r2SCAN shifted to the HSE06 gap + SOC run on Cs3At2Br (space group P-3m1, trigonal) finished: refractive index at long wavelengths = 1.75, electronic permittivity = 3.08, refractive index at 589 nm = 1.81, birefringence at long wavelengths = 0.006, birefringence at 589 nm = 0.006, Abbe number = 18
r2SCAN+rVV10 shifted to the HSE06 gap run on lithium tin bromide LiSnBr3 (space group Cmc21, orthorhombic) finished: refractive index at long wavelengths = 2.05, electronic permittivity = 4.21, refractive index at 589 nm = 2.15, birefringence at long wavelengths = 0.070, birefringence at 589 nm = 0.080, Abbe number = 14
r2SCAN shifted to the HSE06 gap run on strontium lutetium oxide Sr3Lu2O6 (space group I4/mmm, tetragonal) finished: refractive index at long wavelengths = 1.87, electronic permittivity = 3.51, refractive index at 589 nm = 1.91, birefringence at long wavelengths = 0.056, birefringence at 589 nm = 0.061, Abbe number = 38
r2SCAN+U shifted to the HSE06 gap run on Ni2HfGeO6 (space group R3, rhombohedral) finished: refractive index at long wavelengths = 2.02, electronic permittivity = 4.07, refractive index at 589 nm = 2.05, birefringence at long wavelengths = 0.016, birefringence at 589 nm = 0.016, Abbe number = 41